First-principles data

## gaseous Zn(SMe), name: (methanethiolato)zinc
G0W0@ωB97X-D3(BJ)//ωB97X-D3(BJ) results
remark: not checked against measurements
binding energy of occupied level 1 (counted from the highest, with levels of like energy grouped): 7.9 eV
binding energy of occupied level 2 (counted from the highest, with levels of like energy grouped): 8.8 eV
binding energy of occupied level 3 (counted from the highest, with levels of like energy grouped): 10.1 eV
binding energy of occupied level 4 (counted from the highest, with levels of like energy grouped): 10.8 eV
binding energy of occupied level 5 (counted from the highest, with levels of like energy grouped): 12.5 eV
binding energy of occupied level 6 (counted from the highest, with levels of like energy grouped): 14.9 eV

## gaseous SOCl2, name: thionyl chloride
G0W0@ωB97X-D3(BJ)//ωB97X-D3(BJ) results
binding energy of occupied level 1 (counted from the highest, with levels of like energy grouped): 11.2 eV
binding energy of occupied level 2 (counted from the highest, with levels of like energy grouped): 12.0 eV
binding energy of occupied level 3 (counted from the highest, with levels of like energy grouped): 12.3 eV
binding energy of occupied level 4 (counted from the highest, with levels of like energy grouped): 12.7 eV
binding energy of occupied level 5 (counted from the highest, with levels of like energy grouped): 13.3 eV
binding energy of occupied level 6 (counted from the highest, with levels of like energy grouped): 13.5 eV

## gaseous ZrCl2(OMe), name: dichloro(methoxo)zirconium
G0W0@ωB97X-D3(BJ)//ωB97X-D3(BJ) results
remark: not checked against measurements
binding energy of occupied level 1 (counted from the highest, with levels of like energy grouped): 7.4 eV
binding energy of occupied level 2 (counted from the highest, with levels of like energy grouped): 11.4 eV
binding energy of occupied level 3 (counted from the highest, with levels of like energy grouped): 11.7 eV
binding energy of occupied level 4 (counted from the highest, with levels of like energy grouped): 12.0 eV
binding energy of occupied level 5 (counted from the highest, with levels of like energy grouped): 12.0 eV
binding energy of occupied level 6 (counted from the highest, with levels of like energy grouped): 12.8 eV

## gaseous InHMeCl, name: chlorohydrido(methyl)indium
G0W0@ωB97X-D3(BJ)//ωB97X-D3(BJ) results
binding energy of occupied level 1 (counted from the highest, with levels of like energy grouped): 10.3 eV

## gaseous Ti(NH2)4, name: tetraamidotitanium
G0W0@ωB97X-D3(BJ)//ωB97X-D3(BJ) results
remark: not checked against measurements
binding energy of occupied level 1 (counted from the highest, with levels of like energy grouped): 9.1 eV
binding energy of occupied level 2 (counted from the highest, with levels of like energy grouped): 9.3 eV
binding energy of occupied level 3 (counted from the highest, with levels of like energy grouped): 10.0 eV
binding energy of occupied level 4 (counted from the highest, with levels of like energy grouped): 12.5 eV
binding energy of occupied level 5 (counted from the highest, with levels of like energy grouped): 13.0 eV
binding energy of occupied level 6 (counted from the highest, with levels of like energy grouped): 15.8 eV

## gaseous YO, name: yttrium monoxide
G0W0@ωB97X-D3(BJ)//ωB97X-D3(BJ) results
remark: not checked against measurements
binding energy of occupied level 1 (counted from the highest, with levels of like energy grouped): 6.3 eV
binding energy of occupied level 2 (counted from the highest, with levels of like energy grouped): 9.6 eV
binding energy of occupied level 3 (counted from the highest, with levels of like energy grouped): 10.0 eV
binding energy of occupied level 4 (counted from the highest, with levels of like energy grouped): 24.0 eV
binding energy of occupied level 5 (counted from the highest, with levels of like energy grouped): 32.7 eV

## gaseous Ti(NMe2), name: (dimethylamido)titanium
G0W0@ωB97X-D3(BJ)//ωB97X-D3(BJ) results
remark: not checked against measurements; a ground state's spin is unsure
binding energy of occupied level 1 (counted from the highest, with levels of like energy grouped): 6.3 eV
binding energy of occupied level 2 (counted from the highest, with levels of like energy grouped): 6.7 eV
binding energy of occupied level 3 (counted from the highest, with levels of like energy grouped): 7.1 eV
binding energy of occupied level 4 (counted from the highest, with levels of like energy grouped): 8.0 eV
binding energy of occupied level 5 (counted from the highest, with levels of like energy grouped): 10.8 eV
binding energy of occupied level 6 (counted from the highest, with levels of like energy grouped): 12.7 eV

## gaseous Ru(CO)3(py), name: tricarbonyl(pyridine)ruthenium
G0W0@ωB97X-D3(BJ)//ωB97X-D3(BJ) results
remark: not checked against measurements
binding energy of occupied level 1 (counted from the highest, with levels of like energy grouped): 7.3 eV
binding energy of occupied level 2 (counted from the highest, with levels of like energy grouped): 8.0 eV
binding energy of occupied level 3 (counted from the highest, with levels of like energy grouped): 8.9 eV
binding energy of occupied level 4 (counted from the highest, with levels of like energy grouped): 10.6 eV
binding energy of occupied level 5 (counted from the highest, with levels of like energy grouped): 11.6 eV
binding energy of occupied level 6 (counted from the highest, with levels of like energy grouped): 11.9 eV

## gaseous SnMe3(GeH3), name: (germyl)trimethyltin
G0W0@ωB97X-D3(BJ)//ωB97X-D3(BJ) results
binding energy of occupied level 1 (counted from the highest, with levels of like energy grouped): 9.4 eV

## gaseous InMe(tBu), name: (tert-butyl)(methyl)indium
G0W0@ωB97X-D3(BJ)//ωB97X-D3(BJ) results
remark: not checked against measurements
binding energy of occupied level 1 (counted from the highest, with levels of like energy grouped): 6.7 eV
binding energy of occupied level 2 (counted from the highest, with levels of like energy grouped): 8.0 eV
binding energy of occupied level 3 (counted from the highest, with levels of like energy grouped): 8.7 eV
binding energy of occupied level 4 (counted from the highest, with levels of like energy grouped): 11.4 eV
binding energy of occupied level 5 (counted from the highest, with levels of like energy grouped): 11.7 eV
binding energy of occupied level 6 (counted from the highest, with levels of like energy grouped): 12.0 eV

## gaseous Nb(OMe)3, name: trimethoxoniobium
G0W0@ωB97X-D3(BJ)//ωB97X-D3(BJ) results
remark: not checked against measurements
binding energy of occupied level 1 (counted from the highest, with levels of like energy grouped): 5.7 eV
binding energy of occupied level 2 (counted from the highest, with levels of like energy grouped): 10.6 eV
binding energy of occupied level 3 (counted from the highest, with levels of like energy grouped): 11.3 eV
binding energy of occupied level 4 (counted from the highest, with levels of like energy grouped): 15.3 eV
binding energy of occupied level 5 (counted from the highest, with levels of like energy grouped): 15.5 eV
binding energy of occupied level 6 (counted from the highest, with levels of like energy grouped): 15.9 eV

## gaseous LaCl2(SH), name: dichloro(sulfanyl)lanthanum
G0W0@ωB97X-D3(BJ)//ωB97X-D3(BJ) results
remark: not checked against measurements
binding energy of occupied level 1 (counted from the highest, with levels of like energy grouped): 9.9 eV
binding energy of occupied level 2 (counted from the highest, with levels of like energy grouped): 10.1 eV
binding energy of occupied level 3 (counted from the highest, with levels of like energy grouped): 11.4 eV
binding energy of occupied level 4 (counted from the highest, with levels of like energy grouped): 11.7 eV
binding energy of occupied level 5 (counted from the highest, with levels of like energy grouped): 11.9 eV
binding energy of occupied level 6 (counted from the highest, with levels of like energy grouped): 12.3 eV

## gaseous Ge2H6, name: digermane
G0W0@ωB97X-D3(BJ)//ωB97X-D3(BJ) results
binding energy of occupied level 1 (counted from the highest, with levels of like energy grouped): 10.5 eV
binding energy of occupied level 2 (counted from the highest, with levels of like energy grouped): 12.0 eV
binding energy of occupied level 3 (counted from the highest, with levels of like energy grouped): 12.7 eV
binding energy of occupied level 4 (counted from the highest, with levels of like energy grouped): 17.5 eV
binding energy of occupied level 5 (counted from the highest, with levels of like energy grouped): 19.3 eV

## gaseous AuCl(PMe3), name: chloro(trimethylphosphine)gold
G0W0@ωB97X-D3(BJ)//ωB97X-D3(BJ) results
remark: not checked against measurements
binding energy of occupied level 1 (counted from the highest, with levels of like energy grouped): 9.2 eV
binding energy of occupied level 2 (counted from the highest, with levels of like energy grouped): 9.6 eV
binding energy of occupied level 3 (counted from the highest, with levels of like energy grouped): 10.3 eV
binding energy of occupied level 4 (counted from the highest, with levels of like energy grouped): 10.8 eV
binding energy of occupied level 5 (counted from the highest, with levels of like energy grouped): 11.6 eV
binding energy of occupied level 6 (counted from the highest, with levels of like energy grouped): 13.2 eV

## gaseous LaCp2, name: bis(cyclopentadienyl)lanthanum
G0W0@ωB97X-D3(BJ)//ωB97X-D3(BJ) results
remark: not checked against measurements
binding energy of occupied level 1 (counted from the highest, with levels of like energy grouped): 4.5 eV
binding energy of occupied level 2 (counted from the highest, with levels of like energy grouped): 8.0 eV
binding energy of occupied level 3 (counted from the highest, with levels of like energy grouped): 8.2 eV
binding energy of occupied level 4 (counted from the highest, with levels of like energy grouped): 8.5 eV
binding energy of occupied level 5 (counted from the highest, with levels of like energy grouped): 11.9 eV
binding energy of occupied level 6 (counted from the highest, with levels of like energy grouped): 12.6 eV

## gaseous Ti(OH), name: hydroxotitanium
G0W0@ωB97X-D3(BJ)//ωB97X-D3(BJ) results
remark: not checked against measurements; a ground state's spin is unsure
binding energy of occupied level 1 (counted from the highest, with levels of like energy grouped): 6.6 eV
binding energy of occupied level 2 (counted from the highest, with levels of like energy grouped): 7.1 eV
binding energy of occupied level 3 (counted from the highest, with levels of like energy grouped): 7.3 eV
binding energy of occupied level 4 (counted from the highest, with levels of like energy grouped): 11.1 eV
binding energy of occupied level 5 (counted from the highest, with levels of like energy grouped): 11.3 eV
binding energy of occupied level 6 (counted from the highest, with levels of like energy grouped): 15.7 eV